First-principles data

Within GGA-PBEsol, HfWO5 in I4mm (remark: doubtful: it includes the strain energy of another functional's geometry) is found to have a formation energy of -2.6 eV/atom.